formula & system & theory & remark & log10 of an upper bound on the high-pressure rate constant in s⁻¹ at 200 °C & log10 of an upper bound on the high-pressure rate constant in s⁻¹ at 300 °C & log10 of an upper bound on the high-pressure rate constant in s⁻¹ at 400 °C \\
\hline
gas-phase reaction TiCl3(Me-amd) → TiCl3 + Me-amd & Me-amd: N,N'-dimethylacetamidinato & a collision-limit estimate on PBE0-D3(BJ) & not checked against measurements & -17.7 & -11.2 & -6.7 \\
gas-phase reaction AgCl(thf) → AgCl + THF & thf: tetrahydrofuran & a collision-limit estimate on ωB97M(2)//PBE0-D3(BJ) & not checked against measurements & 6.3 & 8.2 & 9.6 \\
the gas-phase reaction P(iPr)Cl2 → PCl2 + iPr & - & a collision-limit estimate on CCSD(T)//PBE0-D3(BJ) & not checked against measurements & -11.0 & -5.7 & -1.9 \\
the gas-phase reaction GaEtCl2 → GaCl2 + Et & - & a collision-limit estimate on PBE0-D3(BJ) & not checked against measurements & -12.0 & -6.5 & -2.7 \\
gas-phase reaction VI2 → VI + I & - & a collision-limit estimate on ωB97M(2)//PBE0-D3(BJ) & not checked against measurements & -19.8 & -13.4 & -9.0 \\
the gas-phase reaction SiEtCl3 → SiCl3 + Et & - & a collision-limit estimate on ωB97M-V//PBE0-D3(BJ) & not checked against measurements & -22.6 & -15.2 & -10.0 \\
gas-phase reaction BCl3(NMe3) → BCl3 + NMe3 & - & a collision-limit estimate on PBE0-D3(BJ) & not checked against measurements & 5.4 & 7.7 & 9.4 \\
gas-phase reaction Zr(NMe2)3(acac) → Zr(NMe2)2(acac) + NMe2 & acac: acetylacetonato & a collision-limit estimate on PBE0-D3(BJ) & not checked against measurements & -10.4 & -5.0 & -1.3 \\
gas-phase reaction InMe2(vinyl) → InMe2 + vinyl & - & a collision-limit estimate on r2SCAN-D4//PBE0-D3(BJ) & not checked against measurements & -11.0 & -5.8 & -2.1 \\
gas-phase reaction Y(iBu)3 → Y(iBu)2 + iBu & - & a collision-limit estimate on CCSD(T)//PBE0-D3(BJ) & not checked against measurements & -12.0 & -6.3 & -2.3 \\
the gas-phase reaction [Lu(OiPr)3]2 → 2 Lu(OiPr)3 & - & a collision-limit estimate on ωB97M-V//PBE0-D3(BJ) & not checked against measurements & -10.9 & -4.8 & -0.5 \\
gas-phase reaction ZrBr(NMe2)3 → ZrBr(NMe2)2 + NMe2 & - & a collision-limit estimate on CCSD(T)//PBE0-D3(BJ) & not checked against measurements & -22.2 & -14.8 & -9.6 \\
gas-phase reaction [Cu(NMe2)]2 → 2 Cu(NMe2) & - & a collision-limit estimate on ωB97M(2)//PBE0-D3(BJ) & not checked against measurements & -10.1 & -4.9 & -1.3 \\
gas-phase reaction CrO2Et2 → CrO2Et + Et & - & a collision-limit estimate on ωB97M(2)//PBE0-D3(BJ) & not checked against measurements & -4.9 & -0.6 & 2.5 \\
gas-phase reaction Ti(OMe)4 → Ti(OMe)3 + OMe & - & a collision-limit estimate on PBE0-D3(BJ) & not checked against measurements & -20.2 & -13.0 & -8.0 \\
gas-phase reaction Rh(iPr-amd)(cod) → Rh(cod) + iPr-amd & cod: 1,5-cyclooctadiene, iPr-amd: N,N'-diisopropylacetamidinato & a collision-limit estimate on PBE0-D3(BJ) & not checked against measurements & -19.0 & -11.9 & -6.9 \\